Calculated properties

compound	symmetry	case	functional	remark	result
Y4Au3Zn	P4/mmm	-3% biaxial strain in the (001) plane, other dimensions held	PBEsol	-	DOS within ~0.2 eV of EF 0.664 states/eV per atom; strain energy per atom 25.73 meV/atom; direction-averaged in-plane stress σip (positive for tension) -6.604 GPa
Ca2LaPt2PdGa3	No. 38	at 3 GPa	HSE06	-	DOS within ~0.2 eV of EF 0.464 states/eV per atom
Ta5Al	No. 12	at 3 GPa	LDA	-	DOS within ~0.2 eV of EF 0.829 states/eV per atom
iridium diselenide	No. 166	-	rev-vdW-DF2	doubtful: the average over energy may be far from the value at the Fermi level itself, and can even change the other way	DOS within ~0.2 eV of EF 0.932 states/eV per atom
BaZrAs2	P63/mmc	-	PBEsol	-	DOS within ~0.2 eV of EF 0.207 states/eV per atom
NiTlSe	No. 12	-	HISS	-	DOS within ~0.2 eV of EF 0.115 states/eV per atom
MgTi2Pt4Zn	R-3m	-	optB88-vdW	-	DOS within ~0.2 eV of EF 0.695 states/eV per atom
WMoCo	No. 44	-	vdW-DF-cx	-	DOS within ~0.2 eV of EF 1.215 states/eV per atom; Fermi velocity averaged over the Fermi surface 2.576 10⁵ m/s
Pb2SiGe2	No. 160	-	TASK	-	DOS within ~0.2 eV of EF 0.251 states/eV per atom
Co4NiCu3	No. 166	-	LDA+SOC	-	DOS within ~0.2 eV of EF 1.217 states/eV per atom; maximum atom-resolved spin moment 1.501 Bohr magnetons; maximum absolute m_orb over all atomic sites 0.095 Bohr magnetons
HfNbF6	No. 225	+1% biaxial strain in the (111) plane, other dimensions held	r²SCAN	-	DOS within ~0.2 eV of EF 1.394 states/eV per atom; strain energy per atom 1.561 meV/atom; direction-averaged in-plane stress σip (positive for tension) 1.773 GPa
AlB2-type vanadium diboride	No. 191	-2.4% biaxial strain in the (0001) plane	PBEsol	-	DOS within ~0.2 eV of EF 0.405 states/eV per atom; Fermi velocity averaged over the Fermi surface 4.977 10⁵ m/s; strain energy per atom 22.06 meV/atom; direction-averaged in-plane stress σip (positive for tension) -19.95 GPa
Hf6CN2	No. 162	-1% biaxial strain in the (10-10) plane	HSE06	-	DOS within ~0.2 eV of EF 0.591 states/eV per atom; strain energy per atom 4.209 meV/atom; direction-averaged in-plane stress σip (positive for tension) -4.289 GPa
Hf4TiTa	No. 38	-	PBEsol	-	DOS within ~0.2 eV of EF 1.669 states/eV per atom
WC	P63/mmc	-	r²SCAN	-	DOS within ~0.2 eV of EF 0.276 states/eV per atom; Fermi velocity averaged over the Fermi surface 3.670 10⁵ m/s; structural energy difference relative to the P4/nmm form -220.2 meV/atom
CaLiGa3	No. 119	-4.5% uniaxial strain along [100]	HSE06	-	DOS within ~0.2 eV of EF 0.285 states/eV per atom; strain energy per atom 5.120 meV/atom; uniaxial stress (tension positive) -1.856 GPa
VNi3Se4	P-42m	+1% biaxial strain in the (001) plane	HSE06	-	DOS within ~0.2 eV of EF 0.738 states/eV per atom; strain energy per atom 0.994 meV/atom; direction-averaged in-plane stress σip (positive for tension) 0.619 GPa
La4IrRh3Au2	Cm	+2.25% uniaxial strain along [100]	vdW-DF-cx	-	DOS within ~0.2 eV of EF 0.680 states/eV per atom
Sc5Ir4Pd	No. 123	-	r²SCAN	-	DOS within ~0.2 eV of EF 0.290 states/eV per atom
Ta5Cr3	No. 123	on the lattice of Ta5Mo3	OFR2	-	DOS within ~0.2 eV of EF 1.302 states/eV per atom
SnSiTe3	No. 162	-1.5% biaxial strain in the (0001) plane	optB88-vdW	-	DOS within ~0.2 eV of EF 0.398 states/eV per atom
Y4Ag2ZnGa	No. 166	-	HSE06	-	DOS within ~0.2 eV of EF 0.513 states/eV per atom
TiPtTe4	P2/m	at 2 GPa	r²SCAN+rVV10	-	DOS within ~0.2 eV of EF 0.525 states/eV per atom
Sc4BiS3	I4/mmm	+2% uniaxial strain along [110], other dimensions held	PBEsol	-	DOS within ~0.2 eV of EF 0.486 states/eV per atom; strain energy per atom 3.270 meV/atom; uniaxial stress (tension positive) 2.808 GPa